## Zr2AlN (space group P63/mmc), (10-10) surface, slab: large
r2SCAN results
r2SCAN-calculated hydrogen adsorption energy ΔE_H: -0.98 eV

## NiPdGe2 (space group P21/m)
r2SCAN results
r2SCAN-calculated hydrogen adsorption energy ΔE_H: -0.20 eV